When orthorhombic In2 P6 Sr5 in Pbam, No. 55 is calculated with r2SCAN+rVV10, the average Bader volume of Sr is 19.2 Å3, the average Bader volume of In is 21.7 Å3 and the average Bader volume of P is 33.6 Å3.